First-principles data

crystal & symmetry & case & functional & remark & result \\
\hline
the gas-phase reaction AgCl(py) → AgCl + pyridine & - & py: pyridine & PBE0-D3(BJ) & not checked against measurements & bond dissociation enthalpy at 298 K 131.2 kJ/mol; reaction entropy at 298 K and 1 bar 148 J/(mol K) \\
Be,O-codoped wurtzite AlN with 2.08% of the cation sites occupied by Be and 2.08% of the anion sites by O & - & stress-free, one quasi-random Al47BeN47O cell, uniform polarization reversal through the layered hexagonal structure & r2SCAN+rVV10 & - & average volume per cation in the transition-state structure 19.48 Å^3; axial ratio c/a of the saddle-point configuration 1.299; calculated VBM–CBM gap (at the transition state) 3.9 eV \\
bixbyite In2O3 & Ia-3 & Be on In's site, on the In site with 6 O neighbours at a mean 2.19 Å, net spin 2 μB at charge +1 and 1 μB at charge 0 & DFT (r2SCAN) & the same atoms are lower as another defect; the host also self-traps holes; from an extrapolated curve; such barriers missed their lab check, and real ones can be far lower & classical activation energy for hole capture at charge 0, from the CC diagram 0.05 eV; Marcus barrier height for hole trapping at the defect with charge 0 0.05 eV \\
monoclinic HfO2 & P21/c & Au on Hf's site, net spin 0 μB at charge -1 and 1 μB at charge -2 & HISS + one-dimensional multiphonon theory with HSE06 coupling & other routes probably dominate; depends on where the coupling is taken; such values missed their lab check badly, and real capture can be far faster & electron capture cross section by direct multiphonon emission at room temperature for the defect in charge state -1 8.6e-21 cm² \\
the reaction RhH(PF3)2* → Rh(PF3)2* + H* on Si-terminated MnP-type RhSi(011) (axes b < a < c) & - & - & r2SCAN+rVV10//rev-vdW-DF2 & the same calculation in rev-vdW-DF2 missed its lab check & intrinsic activation energy of the surface step, from the adsorbed reactant 0.47 eV \\
Ir(acac)3(ad) + O(ad) → Ir(CH$_3$C(O)CC(CH$_3$)O)(acac)2(ad) + OH(ad) at the iridium (111) surface & - & acac: acetylacetonate & harmonic transition-state theory on rev-vdW-DF2 & this method missed its lab check on barriers; the barrier may be far too high, as the path may not begin at the reactant's lowest pose & 200 °C forward rate constant per site at unit coverages, log10(k/s⁻¹) -0.5; 300 °C forward rate constant per site at unit coverages, log10(k/s⁻¹) 2.1; 400 °C forward rate constant per site at unit coverages, log10(k/s⁻¹) 3.8; log10 of the reverse reaction rate per site in s⁻¹ at unit coverages and 300 °C -3.9 \\
bare Pnma-NiSi(010) (shortest cell edge along b) & - & surface Si atom (bonded to 4 Ni and Si, and to Zn of the adsorbate; 0.1 Å above the adsorbate-free surface's top heavy atom; one of 2 alike) beside intact adsorbed ZnMe2, coverage 0.89 per nm² & r2SCAN+rVV10 & the thin slab distorts; the surface is metastable, as it has a lower form; at best metastable, as a reacted form is lower & length of the shortest silicon–nickel bond 2.24 angstrom; d$_{max}$(Si–Ni) 2.41 angstrom; d_Si-Si 2.49 angstrom; surface–adsorbate Si–Zn bond length 2.56 angstrom \\
RuO$_4$ adsorbed on the clean C54 TiSi$_2$(001) surface & - & coverage 0.64 per nm², intact & r2SCAN+rVV10 & partly dissociated, with a bond stretched by over 18%; the thin slab distorts; the surface is metastable, as it has a lower form; at best metastable, as a reacted form is lower in r2SCAN+rVV10; a bond of the surface opens & adsorbate-induced work function change 0.67 eV \\
LiNbO3 & R3c & LiNbO3-type structure, in uniaxial strain normal to (10-10), lateral lattice held & DFT (r2SCAN) & - & true stress σ at a tensile strain of 1.2% 2.31 GPa; true stress σ at a tensile strain of 3% 5.24 GPa; true stress σ at a tensile strain of 6% 8.92 GPa; true stress σ at a tensile strain of 7.5% 10.0 GPa; true stress σ at a tensile strain of 8.2% 9.91 GPa \\
alpha-quartz SiO2 & P3221 & N on O's site next to interstitial H, charge +1, spin 1/2, about C1 symmetry, nucleus: Si with 3 O at 1.58 to 1.59 Å and 1 N at 1.80 Å, 1.8 Å from the atom with the most spin, mean of 2 alike & hybrid DFT (HSE06) & the isotropic part lacks core polarization & isotropic part of the ²⁹Si hyperfine tensor 30.2 MHz; ²⁹Si dipolar hyperfine coupling T (A∥ = a$_{iso}$ + 2T) 0.35 MHz \\
an isolated pair of neutral Ne and Sr atoms & - & lowest electronic state found, classical scattering by the repulsive part of the potential, by centre-of-mass energy & scalar-relativistic PBE0 & not checked against measurements & σ$_m$ at 100 eV 3.14 Å²; σ$_m$ at 300 eV 1.79 Å²; σ$_m$ at 1000 eV 0.883 Å²; σ$_m$ at 3000 eV 0.396 Å² \\
NiYGe$_2$ & Cmcm & r2SCAN structure, axes a < c < b & LAK & - & ⟨v$_F$⟩ 6.52 ×10⁵ m/s \\
Si(111), with one Cl on each top Si atom & - & surface Si atom (bonded to 4 Si; 2.8 Å below the surface's top heavy atom; one of 9 alike) & HSE06 ΔSCF on r2SCAN+rVV10 geometries & - & Si 2p3/2 XPS binding energy on the vacuum scale with single-line experimental calibration 105.06 eV; ΔE$_B$(Si 2p3/2) relative to the substrate line -0.17 eV \\
BuSH adsorbed on a free monolayer of MoS2 & - & coverage 0.72 per nm², intact & r2SCAN+rVV10 & - & surface deformation energy 0.00 eV; ΔE$_{def}$ of the adsorbate 0.01 eV; adsorbate-surface interaction energy E$_{int}$ at the adsorbed geometry -0.49 eV; nonlocal correlation contribution to the adsorption energy (dispersion) -0.35 eV \\
stepped 4H-SiC(0001) surface with bilayer steps, H-terminated except at the reaction site & - & reaction Si2H6(g) → SiH3* + SiH3* (dissociative adsorption) at two neighbouring atoms of a step's edge (bare C and bare C), 2.62 nm² cell & RPBE//r2SCAN+rVV10 & not checked against measurements & reaction energy relative to the separated reactants -2.21 eV \\
one N atom replacing one O atom in amorphous In-Ga oxide (In:Ga atomic ratio 1:1) & - & at an O site originally bonded to Ga at 1.82 Å, In at 2.03 Å, Ga at 2.11 Å, Fermi level at the conduction band minimum, against ½N2 and ½O2 & HSE06 (relaxed in HSE06) & a learned potential made the glass; not checked against measurements, and a related check on crystals missed; one site in one model; includes a lasting rearrangement of the glass & formation energy in charge state 0 4.61 eV; formation energy in charge state -1 3.59 eV \\
gas-phase dissociation GaMe(AsH3) → Ga(AsH3) + CH3 & - & - & CCSD(T)//ωB97X-D3(BJ) & not checked against measurements & bond dissociation energy D_0 2.63 eV \\
In$_2$O$_3$ in the Ia-3 structure with 3.12% substitution of In by Sn (9.5×10²⁰ cm⁻³) & - & periodic array of neutral dopants, site beside 6 O, at the undoped r2SCAN lattice, site symmetry -3, no spin-orbit coupling & DFT (r2SCAN) & not checked against measurements; another form is close in energy, and other methods may prefer it & penetration of the Fermi level into the conduction band of the impurity-free host with as many electrons in a uniform positive background 1.212 eV \\
a Si vacancy near the interface of SiO2 on the polar faces of 4H-SiC & - & 6.4 Å into the 4H-SiC from interface 2, the C face, (000-1), of 4H-SiC against SiO2, at a site bonded to 4 C, Fermi level at the VBM of 4H-SiC, against Si & DFT (r2SCAN) & one site in one model; the defect moves or rebonds away from this site; a broken-symmetry spin state; not checked against measurements & defect formation energy in charge state 0 7.43 eV \\
gas-phase reaction Mo(NEt2)6 + H2O → Mo(NEt2)5(OH) + HNEt2 & - & - & ωB97M(2)//PBE0-D3(BJ) & not checked against measurements; a species has a lower, rearranged form & molar enthalpy of reaction, Δ_rH_m, at 298 K -50.4 kJ/mol \\
interstitial H near the interface of SiO2 on Si(110) & - & 2.2 Å into the Si from interface 1, bonded to 2 Si at charge +1, bonded to 1 Si at charge -1 & hybrid DFT (HSE06) & one site in one model; this method missed its lab check & Hubbard U of the defect level, U_eff, with q = 0 as the middle charge state -0.63 eV \\
gaseous SiH2(OSiMe3) & - & name: dihydrido(trimethylsiloxo)silicon & ωB97M-V without VV10//ωB97X-D3(BJ) & not checked against measurements & mean static electronic polarisability 14.4 Å^3 \\
amorphous In-Ga-Zn oxide (In:Ga:Zn = 3:1:2) & - & In atom (bonded to 6 O at 2.10 to 2.59 Å), defect-free, quenched sample 1 & r2SCAN with semicore states & such values missed their lab check, which had only other elements; a learned potential made the glass & C_Q(¹¹⁵In) -265 MHz \\
gas-phase reaction RuCp2 + Si(NH2)4 → Ru(NHSi(NH2)3)Cp + CpH & - & second reactant: a molecular model of an amino group; surface modeled: silicon nitride & ωB97X-D3(BJ) & another of the model's groups binds in the highest saddle, which may lie too low & entropy of activation at 298 K with respect to the free reactants (singlet channel, 1 bar standard state) -164.8 J/(mol K); ZPVE term in the enthalpy barrier for the singlet channel with respect to infinitely separated reactants -8.6 kJ/mol \\
pristine W(110) & - & reaction [C2H3O2]* + AlMe2(OiPr) → Me* + [C2H3O2]AlMe(OiPr)* (AlMe2(OiPr) = isopropoxodimethylaluminium) at a full inhibitor layer of acetic acid (bound by AcOH → C2H3O2* + ½ H2; 7.4 per nm²), 1.48 nm² cell & rev-vdW-DF2//r2SCAN+rVV10 & not checked against measurements & reaction energy with the products still adsorbed, referenced to the separated reactants 0.61 eV \\
initially bare Cu(111), after adsorbing 13.7 F per nm² & - & 0.66 nm² cell & r2SCAN+rVV10 & a rebuilt layer, which a real surface needn't reach; from a provisional projection & mean ICOHP before the modification step for the back bonds to copper that remain intact, at a lifted surface copper atom bonded to 5 of the added fluorine atoms -0.91 eV; average ICOHP per intact back bond to Cu on the modified surface (raised surface Cu coordinated by 5 added F) -0.08 eV \\
MgO:Be (rock salt, 4 Be_Mg in 16 f.u.) & - & one quasi-random cell, (001) film clamped to the lattice of VN, space group P1, pseudocubic axes a ≤ b & PBEsol on r2SCAN+rVV10 geometries & not checked against measurements & mean Born dynamical charge of oxygen in the a direction -1.94 e; average Born effective charge of O along the b axis -1.94 e; avg. O Born effective charge (BEC, cc component) -1.95 e \\
wurtzite AlN alloyed with Sc at 16.7% of cation sites, where Sc-containing and Sc-free basal cation planes alternate & - & stress-free, Al40Sc8N48 cell & HSE06 on r2SCAN+rVV10 geometries & this method missed its lab check & calculated VBM–CBM gap (counting any defect levels) 5.0 eV \\
gas-phase dissociation Ru(CO)2(CNMe)⁻ → Ru(CO)2 + CNMe⁻ (as loosely held pieces) & - & CNMe: methyl isocyanide & ωB97M-V//ωB97X-D3(BJ) & not checked against measurements & energy of dissociation at 0 K 2.98 eV \\
the gas-phase reaction InBr3 + HF → InFBr2 + HBr & - & - & CCSD(T)//ωB97M-V & not checked against measurements; the saddle lies below the separated products; a lower saddle may have been missed; the barrier from the reactants' complex may be much higher & one-step activation enthalpy at 298 K relative to the separated reactants 33.3 kJ/mol \\
cyclo[CCCHCHCCHCHCH] adsorbed on Rh(111) & - & - & rev-vdW-DF2 & - & q$_{ads}$ (Bader) -0.49 e; work function change upon adsorption at one adsorbate per 1.01 nm² -1.08 eV; maximum harmonic vibrational wavenumber of the adsorbate 3074 cm-1 \\
C at the (10-12)[1-210] symmetric tilt grain boundary in hcp Ru & - & interstitial, 5.84 solute atoms per nm² & PBEsol + Landauer transport & the same calculation in r2SCAN missed its lab check on pure metals' clean boundaries; may not be converged & increase in resistance-area product over the clean boundary 0.062 fΩ m²; specific resistance 0.606 fΩ m²; mean electron reflection probability 51.2 %; Landauer conductance per unit cross-sectional area 0.8454 ×10¹⁵ S/m² \\